Computed values

Calculations on InAl3N4 (space group Cm, No. 8) with DFT (PBEsol) yield a minimum distance between any two atoms of 1.861 Å.
Calculations on a Sb-for-As substitution (Sb_As) (site 2 of 4) in GaAl5As6 (space group Pmm2, No. 25) (1 of 12 replaced) with DFT (PBEsol) yield a ΔE_sub of 0.71 eV.